{"compound": "gas-phase ligand exchange SiH3N(CH3)2 + Si(CH3)3(N(CH3)2) → SiH2(N(CH3)2)2 + SiH(CH3)3", "method": "transition-state theory with Eckart tunneling on r2SCAN-D4//ωB97X-D3(BJ)", "remark": "not checked against measurements; part of the path wasn't followed, so the barrier may be higher", "log₁₀ of the second-order rate constant (cm³ molecule⁻¹ s⁻¹) in the infinite-pressure limit at 100 °C": -31.8, "log₁₀ of the second-order rate constant (cm³ molecule⁻¹ s⁻¹) in the infinite-pressure limit at 200 °C": -28.7, "log₁₀ of the second-order rate constant (cm³ molecule⁻¹ s⁻¹) in the infinite-pressure limit at 300 °C": -26.7, "log₁₀ of the second-order rate constant (cm³ molecule⁻¹ s⁻¹) in the infinite-pressure limit at 400 °C": -25.2}
{"compound": "a-InGaZnO (In:Ga:Zn = 1:4:1)", "system": "O atom (neighbours Ga at 1.80 Å (which has 4 O), Ga at 1.85 Å (4 O), Ga at 1.93 Å (5 O)), pristine, quenched model 7", "method": "r2SCAN ΔSCF", "remark": "not checked against measurements; a learned potential made the glass", "O 1s XPS binding energy shift vs. the mean over O atoms in the defect-free film [eV]": 0.78}